We ran r²SCAN+rVV10 on Cu2HgSnTeSe3 (space group Cm) and found that its average partial charge on copper by Bader partitioning is 0.37 e, its average partial charge on mercury by Bader partitioning is 0.33 e, its average partial charge on tin by Bader partitioning is 1.09 e, its average partial charge on tellurium by Bader partitioning is -0.30 e and its average partial charge on selenium by Bader partitioning is -0.62 e.